Computed values

compound, space group, system, theory, remark, surface energy [J/m²]
low-temperature orthorhombic sodium cyanide(001) surface, Pmmn, thickness t = 19.4 Å, HISS, doubtful: it includes the strain energy of another functional's geometry, 0.45
Y2Pt6Al(001) surface, C2/m, thickness t = 12.0 Å, DFT-HSE06, doubtful: it includes the strain energy of another functional's geometry, 0.85
RbMnO4, Pnma, "(001) surface, 11.4 Å film", PET-OMat-S (machine-learned potential), -, 0.08
MgZn4Se4Te(100) surface, Imm2, thickness t = 8.2 Å, PET-OMat-S (machine-learned potential), -, 0.29
La2NiSb(010) surface, Pnma, thickness t = 9.0 Å, DFT-r2SCAN, -, 1.08
dibarium nitride(10-11) surface, R-3m, thickness t = 13.4 Å, DFT-HSE06, doubtful: it includes the strain energy of another functional's geometry, 0.23
FeRhS4(001) surface, P21/c, thickness t = 11.0 Å, r2SCAN+rVV10, doubtful: it includes the strain energy of another functional's geometry, 0.79
ScHf2N3(10-10) surface, P-3m1, thickness t = 8.2 Å, DFT-r2SCAN, -, 3.12
Ca2ZnNAs(100) surface, P21/m, thickness t = 12.7 Å, SevenNet-0 (machine-learned potential), -, 0.56
melilite-type Ba2CuGe2O7(100) surface, -, thickness t = 8.5 Å, DFT-r2SCAN, -, 1.51
Ni2Cu(110) surface, C2/c, thickness t = 10.7 Å, DFT-r2SCAN, doubtful, 2.20
Ti2NbCN2, I4mm, "(110) surface, 6.4 Å film", WC, doubtful: it includes the strain energy of another functional's geometry, 1.73